First-principles data

| Compound | Space group | Case | Functional | Remark | Result |
|---|---|---|---|---|---|
| PdAu | R3̄m | +1.2% [11̄00] uniaxial strain | rev-vdW-DF2 | - | average v_F 4.913 10⁵ m/s; strain energy per atom 0.823 meV/atom; uniaxial stress σ (positive in tension) 1.311 GPa |
| rock salt TiN | Fm3̄m | - | revPBE | - | average v_F 7.074 10⁵ m/s |
| L11 NiCu | R-3m | - | DFT-LDA | - | average v_F 3.515 10⁵ m/s |
| TlGaBi₂ | P4̄m2 | in the InGaBi₂ lattice | DFT-LDA | - | average v_F 6.457 10⁵ m/s |
| RuCu₃ | Cmmm | - | DFT (PBE) | - | average v_F 5.048 10⁵ m/s |
| MnZn | Pm3̄m | - | r2SCAN meta-GGA | doubtful | average v_F 6.378 10⁵ m/s |
| TiTe | Fm3̄m | - | WC | not the ground state; doubtful | average v_F 2.662 10⁵ m/s |
| PdTeSe | P3m1 | +1.5% biaxial strain in the (0001) plane | PBE+D2 | doubtful | average v_F 5.747 10⁵ m/s |